{"compound": "lead nickel fluoride (PbNi₂F₆)", "space_group": "#162", "method": "r2SCAN+U", "max. atomic-sphere spin moment ms [μ_B]": 1.75}
{"compound": "Ba₂LaCu₂TaO₈", "space_group": "#123", "method": "r2SCAN meta-GGA", "max. atomic-sphere spin moment ms [μ_B]": 0.51}